With PBEsol+U, we obtain for CuK2F2Br2 [C2/m] (remark: doubtful) a directionally averaged hole effective mass (harmonic mean) of 1.376 mₑ.